| formula | space group | case | functional | remark | result | lab value |
|---|---|---|---|---|---|---|
| zinc telluride | Pnma | - | PBEsol | doubtful | static refractive index n(0) averaged over directions 2.760 | ZnTe (zincblende, F-43m): refractive index 2.72 (at 2870 nm) |
| beryllium oxide | F-43m | biaxially strained by +3% in the (001) plane | PBEsol | - | static refractive index n(0) averaged over directions 1.775; optical birefringence (extraordinary minus ordinary) -0.008 | unstrained BeO (P63mc): size of the birefringence 0.014 (single crystal); unstrained BeO (bromellite (wurtzite type), P63mc): refractive index 1.719 (at 589 nm) |